Simulation summary

PBE gives Cd₂SeTe₂Zn [P3m1] (+0.75% biaxial strain in the (0001) plane) an average volume per atom of 32.5 Å^3/atom.
PBEsol predicts that AsGa₆P₅ [P4̄m2] has a computed energy band gap of 1.35 eV.
LDA predicts that ordered Ti₀.₅Hf₀.₅O₂ [F4̄3m] (-0.5% biaxial strain in the (001) plane) has an average volume per atom of 26.2 Å^3/atom.
LDA gives TaNbP2 [Imm2] a GH of 121.2 GPa and a Young's modulus E in the Hill approximation of 306.8 GPa.
PBEsol predicts that FeHSe₂ [P1̄] (at 6 GPa) has a density of states within about 0.4 eV of the Fermi energy of 0.460 states/eV per atom.
r2SCAN gives WPb2 [P6222] (on the lattice of WSn2) an average nearest-neighbour interatomic distance of 2.903 Å and a ⟨dNN⟩ (Pb site, 10-fold coordination) of 2.967 Å.
PBE+U predicts that Cr₂Cs₂O₅Rb₂ [C2/c] has an average volume per atom of 22.5 Å^3/atom.
PBE predicts that Mg3CdZn2O6 [P3m1] (+1% biaxial strain in the (0001) plane) has a strain along the (0001) plane normal of -1.032 %.
MACE-MPA-0 (machine-learned potential) predicts that O₈SiSnZn₄ [I4̄] has a wavenumber of the lowest-lying optical phonon at the Brillouin zone centre (negative if imaginary) of 79.64 cm^-1.
MACE-MPA-0 (machine-learned potential) gives N₂O₂Sc₂Ti [P6̄m2] an average volume per atom of 11.9 Å^3/atom.
MACE-MPA-0 (machine-learned potential) predicts that Al₂RhRu [Fm3̄m] has an average volume per atom of 13.5 Å^3/atom.
PET-OMat-S (machine-learned potential) predicts that B₃InN₄ [P4̄3m] has a ΔHf of -0.22 eV/atom.